We ran PET-OMAD-S (machine-learned potential) on NaCl-type caesium bromide and found that its shear modulus (Hill average) is 5.51 GPa, its Young's modulus (Hill average) is 14.36 GPa, its elastic constant C11 is 28.61 GPa, its elastic constant C12 is 3.80 GPa, its elastic constant C44 is 2.98 GPa and its highest zone-centre vibration of the computed cell is 73.07 cm⁻¹. Experimentally, CsBr (Pm-3m) has a shear modulus of 8.9 GPa (polycrystal, 293 K, Hill average computed from single-crystal elastic constants). Experimentally, CsBr (cubic, Pm-3m) has a Young's modulus of 23 GPa (293 K, polycrystalline average calculated from single-crystal elastic data). We ran r2SCAN+D3(BJ)-ATM on Ta₂O₅ (ditantalum pentoxide) (Cmmm, No. 65) and found that its theoretical band gap is 2.69 eV. When Ta2O5 (phase not stated) is measured, the band gap is 4.0 eV.